First-principles data

Calculations on WMoBa6O12 in R-3 with PET-MAD-S 1.6+D3(BJ) (machine-learned potential) yield an elastic constant C44 of 19.13 GPa, a highest zone-centre vibration of the computed cell of 786.8 cm⁻¹, an energy of mixing from Ba3MoO6 and Ba3WO6 in the R-3 structure of 1.021 meV/atom, a Poisson's ratio (Hill average) of 0.380, a longitudinal speed of sound in a polycrystal of 4.610 km/s and a transverse speed of sound in a polycrystal of 2.027 km/s.
With SevenNet-0+D3(BJ) (machine-learned potential), we obtain for In4CaSr2O9 in R32 an elastic constant C44 of 29.40 GPa, a highest zone-centre vibration of the computed cell of 604.0 cm⁻¹, a Poisson's ratio (Hill average) of 0.345, a longitudinal speed of sound in a polycrystal of 5.571 km/s, a transverse speed of sound in a polycrystal of 2.711 km/s and an elastic Debye temperature of 370.6 K.
Calculations on Al3PdNi2Zr3 in P-62m with PET-OMat-S (machine-learned potential) yield an elastic constant C44 of 78.73 GPa, a highest zone-centre vibration of the computed cell of 330.5 cm⁻¹, a Poisson's ratio (Hill average) of 0.345, a longitudinal speed of sound in a polycrystal of 5.405 km/s, a transverse speed of sound in a polycrystal of 2.629 km/s and an elastic Debye temperature of 343.9 K.
Calculations on MnYSiN in P4/nmm with MACE-MPA-0 (machine-learned potential) yield an elastic constant C44 of 88.00 GPa, a Poisson's ratio (Hill average) of 0.287, a longitudinal speed of sound in a polycrystal of 6.402 km/s, a transverse speed of sound in a polycrystal of 3.496 km/s and an elastic Debye temperature of 482.2 K.
With MACE-MPA-0 (machine-learned potential), we obtain for CoCuS2 in R-3m an elastic constant C44 of 22.50 GPa and a Poisson's ratio (Hill average) of 0.316.
With PET-MAD-S 1.6 (machine-learned potential), we obtain for Zn3Cd2S3Se2 in R3m an elastic constant C44 of 19.20 GPa and a Poisson's ratio (Hill average) of 0.332.
Calculations on Sn2AlNaO6 in R3 with SevenNet-0 (machine-learned potential) yield an elastic constant C44 of 71.39 GPa, a highest zone-centre vibration of the computed cell of 681.9 cm⁻¹, a Poisson's ratio (Hill average) of 0.287, a longitudinal speed of sound in a polycrystal of 6.581 km/s, a transverse speed of sound in a polycrystal of 3.599 km/s and an elastic Debye temperature of 527.1 K.
Calculations on BiSc2Te in R-3m with PET-MAD-S 1.6 (machine-learned potential) yield an elastic constant C44 of 46.39 GPa, a Poisson's ratio (Hill average) of 0.265, a longitudinal speed of sound in a polycrystal of 3.919 km/s, a transverse speed of sound in a polycrystal of 2.217 km/s and an elastic Debye temperature of 246.7 K.
Calculations on barium zincate in P3121 with PET-OMat-S+D3(BJ) (machine-learned potential) yield an elastic constant C44 of 34.86 GPa, a Poisson's ratio (Hill average) of 0.349, a longitudinal speed of sound in a polycrystal of 4.721 km/s, a transverse speed of sound in a polycrystal of 2.273 km/s and an elastic Debye temperature of 294.8 K.
Calculations on GaNiFeNb in I-4m2 with PET-OMat-S (machine-learned potential) yield an elastic constant C44 of 85.30 GPa, a Poisson's ratio (Hill average) of 0.338, a longitudinal speed of sound in a polycrystal of 5.661 km/s, a transverse speed of sound in a polycrystal of 2.799 km/s and an elastic Debye temperature of 394.8 K.
Calculations on ordered HfS0.5Te1.5 in P-3m1 with rev-vdW-DF2 yield an elastic constant C44 of 11.00 GPa and a Poisson's ratio (Hill average) of 0.206.
Calculations on In2SiS in P-4m2 with LDA yield an elastic constant C44 of 33.15 GPa, a Poisson's ratio (Hill average) of 0.305, a longitudinal speed of sound in a polycrystal of 4.459 km/s, a transverse speed of sound in a polycrystal of 2.362 km/s and an elastic Debye temperature of 263.9 K.
Calculations on MgHfPtPd in F-43m with PBEsol yield an elastic constant C44 of 68.99 GPa, a Poisson's ratio (Hill average) of 0.372, a longitudinal speed of sound in a polycrystal of 4.152 km/s, a transverse speed of sound in a polycrystal of 1.876 km/s and an elastic Debye temperature of 246.4 K.
With rigid-ion Morse (force field), we obtain for Ba3Si2GeO9 in R-3m an elastic constant C44 of 46.92 GPa, a highest zone-centre vibration of the computed cell of 925.1 cm⁻¹, a Poisson's ratio (Hill average) of 0.312, a longitudinal speed of sound in a polycrystal of 5.991 km/s, a transverse speed of sound in a polycrystal of 3.132 km/s and an elastic Debye temperature of 448.9 K.
With SevenNet-0 (machine-learned potential), we obtain for Ga2In3As2Sb3 in I-4m2 an elastic constant C44 of 18.77 GPa, a Poisson's ratio (Hill average) of 0.331, a Vickers hardness (empirical estimate) of 2.312 GPa, a longitudinal speed of sound in a polycrystal of 3.368 km/s, a transverse speed of sound in a polycrystal of 1.693 km/s and an elastic Debye temperature of 179.8 K.
Calculations on HfAl2MgO6 in R3 with MACE-MPA-0 (machine-learned potential) yield an elastic constant C44 of 85.99 GPa, a highest zone-centre vibration of the computed cell of 690.7 cm⁻¹, a Poisson's ratio (Hill average) of 0.266, a longitudinal speed of sound in a polycrystal of 7.061 km/s, a transverse speed of sound in a polycrystal of 3.984 km/s and an elastic Debye temperature of 612.5 K.
Calculations on Co8Fe in I4/mmm with PET-OMat-S (machine-learned potential) yield an elastic constant C44 of 128.9 GPa, a Poisson's ratio (Hill average) of 0.286, a longitudinal speed of sound in a polycrystal of 5.718 km/s, a transverse speed of sound in a polycrystal of 3.129 km/s and an elastic Debye temperature of 467.6 K.
With MACE-MPA-0 (machine-learned potential), we obtain for Co7Ru5 in P3m1 an elastic constant C44 of 99.86 GPa and a Poisson's ratio (Hill average) of 0.274.
With PBEsol, we obtain for Cd3Hg2S4Se in I-4m2 an elastic constant C44 of 24.01 GPa, a Poisson's ratio (Hill average) of 0.374, a longitudinal speed of sound in a polycrystal of 3.628 km/s, a transverse speed of sound in a polycrystal of 1.628 km/s and an elastic Debye temperature of 185.4 K.
Calculations on Cu2NiCo4 in R3m with MACE-MPA-0 (machine-learned potential) yield an elastic constant C44 of 72.65 GPa, a Poisson's ratio (Hill average) of 0.296, a longitudinal speed of sound in a polycrystal of 5.843 km/s, a transverse speed of sound in a polycrystal of 3.146 km/s and an elastic Debye temperature of 467.1 K.
Calculations on V7Ru in I4/mmm with PET-OMat-S (machine-learned potential) yield an elastic constant C44 of 33.34 GPa, a Poisson's ratio (Hill average) of 0.385, a longitudinal speed of sound in a polycrystal of 6.061 km/s, a transverse speed of sound in a polycrystal of 2.624 km/s and an elastic Debye temperature of 371.7 K.
Calculations on Na2TeF6 in P312 with SevenNet-l3i5 (machine-learned potential) yield an elastic constant C44 of 12.81 GPa, a highest zone-centre vibration of the computed cell of 474.7 cm⁻¹, a Poisson's ratio (Hill average) of 0.295, a longitudinal speed of sound in a polycrystal of 3.585 km/s, a transverse speed of sound in a polycrystal of 1.933 km/s and an elastic Debye temperature of 255.3 K.
Calculations on NiSr4O6 in R-3c with MACE-MPA-0 (machine-learned potential) yield an elastic constant C44 of 31.66 GPa and a Poisson's ratio (Hill average) of 0.300.
Calculations on Si2Ge in P43212 with PET-OMAD-S (machine-learned potential) yield an elastic constant C44 of 45.66 GPa, a Poisson's ratio (Hill average) of 0.225, a Vickers hardness (empirical estimate) of 6.787 GPa, a longitudinal speed of sound in a polycrystal of 5.697 km/s, a transverse speed of sound in a polycrystal of 3.392 km/s and an elastic Debye temperature of 424.7 K.
Calculations on Al5Ni3PtRu in P4mm with PET-OMat-S (machine-learned potential) yield an elastic constant C44 of 103.4 GPa, a Poisson's ratio (Hill average) of 0.314, a longitudinal speed of sound in a polycrystal of 5.820 km/s, a transverse speed of sound in a polycrystal of 3.033 km/s and an elastic Debye temperature of 430.9 K.
With MACE-MPA-0 (machine-learned potential), we obtain for RhCrHf2 in P4/mmm an elastic constant C44 of 58.05 GPa, a Poisson's ratio (Hill average) of 0.307, a longitudinal speed of sound in a polycrystal of 4.347 km/s, a transverse speed of sound in a polycrystal of 2.292 km/s and an elastic Debye temperature of 296.9 K.
Calculations on CsPbInCl6 in P312 with PET-OMat-S (machine-learned potential) yield an elastic constant C44 of 4.80 GPa and a Poisson's ratio (Hill average) of 0.350.
With PET-OMAD-S (machine-learned potential), we obtain for Ca4GeTe4S in I4 an elastic constant C44 of 15.14 GPa, a highest zone-centre vibration of the computed cell of 239.3 cm⁻¹, an energy of mixing from Ca4GeS5 and Ca4GeTe5 in the I4 structure of 22.64 meV/atom, a Poisson's ratio (Hill average) of 0.248, a longitudinal speed of sound in a polycrystal of 4.070 km/s and a transverse speed of sound in a polycrystal of 2.357 km/s.
With SevenNet-0 (machine-learned potential), we obtain for SnMgP in P4/nmm an elastic constant C44 of 5.46 GPa, a Poisson's ratio (Hill average) of 0.351, a longitudinal speed of sound in a polycrystal of 3.508 km/s, a transverse speed of sound in a polycrystal of 1.680 km/s and an elastic Debye temperature of 187.4 K.
Calculations on V7Si in I4/mmm with MACE-MPA-0 (machine-learned potential) yield an elastic constant C44 of 49.21 GPa, a Poisson's ratio (Hill average) of 0.376, a longitudinal speed of sound in a polycrystal of 6.428 km/s, a transverse speed of sound in a polycrystal of 2.870 km/s and an elastic Debye temperature of 409.4 K.
With PET-OMat-S (machine-learned potential), we obtain for ordered Ba0.5Sr0.5Au2 in P6/mmm an elastic constant C44 of 17.27 GPa, a Poisson's ratio (Hill average) of 0.362, a longitudinal speed of sound in a polycrystal of 2.522 km/s, a transverse speed of sound in a polycrystal of 1.174 km/s and an elastic Debye temperature of 129.9 K.
Calculations on PbGaAlBr6 in R3 with rev-vdW-DF2 yield an elastic constant C44 of 3.72 GPa, a highest zone-centre vibration of the computed cell of 380.4 cm⁻¹, an energy of mixing from Ga2PbBr6 and Al2PbBr6 in the R3 structure of -17.48 meV/atom, a Poisson's ratio (Hill average) of 0.288 and a hole mass (harmonic mean over directions) of 1.248 m_e.